We ran r2SCAN meta-GGA on the 237Np nuclear gamma resonance (NGR) spectrum of NaNpCl5 [C2/c, No. 15] and found that its isomer shift against NpAl2 (Np) is -3 mm/s.

When the 237Np nuclear gamma resonance (NGR) spectrum of K2NaNpO4 [P2/m, No. 10] is calculated with r2SCAN meta-GGA, the isomer shift against NpAl2 (Np) is -32 mm/s.